Formula  Space group  Method  Remark  Mixing enthalpy with respect to I4̄m2 LaRuIrAs₂ and I4̄m2 LaRuIrP₂ [meV atom⁻¹]
La2Ru2Ir2As3P  C2  rVV10+SOC  doubtful: the cell and its end members may not have kept one structure  -2.214